Calculated properties

[r2SCAN] amorphous mixed oxide of indium, gallium and zinc in the atomic proportions 2:1:2, In atom (bonded to 6 O; 2.66 Å from the defect) at interstitial H (charge -1; as H on metal; nearest metals Ga at 1.7 Å, Ga at 1.8 Å, In at 2.7 Å, Zn at 3.0 Å and Ga at 3.3 Å) (remark: not checked against measurements; a learned potential made the glass; usually not the lowest form at this charge; without the cell's charged background, about 0.2 eV higher per unit of positive charge; with the core hole its sign may differ): initial-state In 1s binding-energy shift (relative to its element's mean in the defect-free film) = -0.11 eV, initial-state In 1s binding-energy shift (relative to the same atom without the defect) = -0.09 eV
[r2SCAN] ZrO2 with the monoclinic P21/c structure, Be acceptors on 3.12% of the cation sublattice, O-site vacancies (1.56%) providing charge compensation, clamped to the polar phase's (111) plane at 0% biaxial strain, in its own lowest orientation, one quasi-random Zr31BeO63 cell (remark: not checked against measurements; the monoclinic phase is strongly distorted): mean static permittivity (at fixed strain) = 27.4, static permittivity normal to the film (at fixed strain, with its long axis at about 55° to the film's normal, its twofold axis at about 55° to the film's normal and the normal within its acute angle) = 23.8, mean optical permittivity = 4.77, lowest principal static permittivity (at fixed strain) = 18.0, middle principal static permittivity (at fixed strain) = 25.4, highest principal static permittivity (at fixed strain) = 38.9
[HSE06 on r2SCAN+rVV10 geometries] La-doped polar orthorhombic HfO2 (Pca2₁) with La on 6.25% of cation sites and charge-compensating vacancies on 1.56% of O sites, (001) film at -3% biaxial strain, one quasi-random Hf30La2O63 cell (remark: not checked against measurements): theoretical band gap (counting any defect levels) = 5.3 eV
[harmonic transition-state theory on r2SCAN+rVV10//rev-vdW-DF2] the reaction CNH2* → NH2* + C* on Si-terminated C54-TiSi2(111) (remark: the same calculation in rev-vdW-DF2 missed its lab check on barriers; the surface itself rearranges): log10 of the backward rate constant in s⁻¹ (300 °C, per site at unit coverages) = -1.6
[r2SCAN+rVV10//rev-vdW-DF2] Al(CH3CH(CH2)CH3)2Cp adsorbed on Al-terminated θ-CuAl2(001) (remark: the same calculation in rev-vdW-DF2 missed its lab check on binding energies): harmonic free energy of adsorption at 10 Pa (200 °C) = 0.19 eV, harmonic free energy of adsorption at 10 Pa (300 °C) = 0.50 eV, harmonic free energy of adsorption at 10 Pa (400 °C) = 0.82 eV
[HSE06] β-gallium sesquioxide, substitutional Mg impurity at the Ga site complexed with a H interstitial, charge +1, spin 1/2, on the Ga site with 6 O at a mean 2.00 Å, about C1 symmetry, nucleus: O with 2 Ga at 1.82 Å and 1 Mg at 1.97 Å, 2.83 Å from the atom with the most spin: principal ¹⁷O hyperfine value (smallest in size) = -0.42 MHz, principal ¹⁷O hyperfine value (middle in size) = -0.57 MHz, principal ¹⁷O hyperfine value (largest in size) = -17.4 MHz, core-polarization part of the isotropic ¹⁷O hyperfine coupling = 4.47 MHz
[r2SCAN on r2SCAN+rVV10 geometries] non-crystalline SiO2, reaction Si-O + HBr → Si-Br + H-O of one molecule with one Si-O bond, mean over 3 typical bonds (remark: the same calculation in r2SCAN+rVV10 missed its lab check on reaction energies; a learned potential made the glass; at some sites the attacked bond doesn't fully break): reaction energy (from the free gas and the empty glass, negative if favourable) = 1.55 eV
[r2SCAN+rVV10] otherwise hydrogen-terminated Ge(110) surface, reaction Si3H8(g) → Si2H5* + SiH3* (dissociative adsorption) at two bonded surface atoms (bare Ge and bare Ge), 1.36 nm² cell: length of the new Si-Ge bond in the product (shorter of two) = 2.39 Å, length of the new Si-Ge bond in the product (longer of two) = 2.40 Å
[HSE06 on r2SCAN+rVV10 geometries] Si-for-Hf substitution at the (010)-plane 180° ferroelectric domain wall in o-phase (Pca2_1) HfO2, with the tetragonal pattern kept and the polar layers in register, at -1% biaxial strain across the polar axis, charge 0, defect at (0, 0, 0) of the non-polar parent's cell, one defect per 53 Å² of wall (remark: not checked against measurements; the wall slides freely from some places; the wall is held partway through a step, so it depends on the defects' spacing): binding energy to the wall (positive if they attract) = 0.818 eV
[PBEsol on HSE06 geometries] m-hafnium(IV) oxide, substitutional As impurity at the O site, charge +2, spin 1/2, on the O site with 3 Hf at a mean 2.08 Å, about C1 symmetry, nucleus: Hf with 6 O at 2.04 to 2.19 Å and 1 As at 2.56 Å, 2.56 Å from the atom with the most spin (remark: this charge is never the stable one): net spin on the atom (in its Voronoi cell) = 0.055 electrons
[RPBE ΔSCF on r2SCAN+rVV10 geometries] pristine RuAl (110) facet, Ti atom (bonded to 4 Cl, and to Ru of the surface) of intact adsorbed TiCl4, coverage 1.00 per nm² (remark: not checked against measurements; partly dissociated, with a bond stretched by over 18%; at best metastable, as a reacted form is lower; less sure for a transition metal in a compound): core-level Ti 2p3/2 binding-energy shift (relative to Ti bonded to 4 Cl in gaseous TiCl4, after adding the adsorbate-free surface's work function) = -5.35 eV
[RPBE//rev-vdW-DF2] the reaction CH2NH2* → CH2* + NH2* on N-terminated ε-TaN(10-11): activation barrier from the adsorbed reactant = 0.96 eV
[r2SCAN+rVV10] pseudomorphic Ag on Ta(110), 1 monolayer: work function = 3.99 eV, shortest distance from the first layer to substrate Ta = 2.84 Å, Bader charge per atom of the first layer = -0.31 e, magnitude of the top layer's Hirshfeld spin moment per atom = 0.00 μB, top layer's d-band centre relative to the Fermi level = -4.81 eV
[r2SCAN+rVV10] wurtzite-structure GaN with 8.33% of its cation sites occupied by B, (0001) film at +1% biaxial strain, one quasi-random Ga44B4N48 cell, single domain (remark: not checked against measurements): elastic constant C11 = 365 GPa, elastic constant C12 = 124 GPa, elastic constant C13 = 99 GPa, elastic constant C33 = 399 GPa, elastic constant C44 = 105 GPa
[scalar-relativistic r2SCAN] free pair of neutral chromium and iridium atoms, lowest electronic state found, the interaction energy over the bare nuclei's repulsion (remark: not checked against measurements; lacks spin-orbit coupling, which matters here): screening function (1.6 Å apart) = 0.000123, screening function (1.8 Å apart) = -0.000102, screening function (2 Å apart) = -0.000170
[r2SCAN+rVV10] clean (110) surface of tungsten, reaction SiH3(NiPr2) → SiH2(NiPr2)* + H* (SiH3(NiPr2) = (diisopropylamino)silane) at a full inhibitor layer of butanethiol (bound by BuSH → C4H9* + S* + ½ H2; 2.7 per nm²), 1.48 nm² cell (remark: not checked against measurements; a higher saddle may lie on the way; the inhibitors move aside, over an unknown barrier): transition-state energy (relative to the separated reactants) = -1.40 eV, activation barrier (from the adsorbed state) = 0.01 eV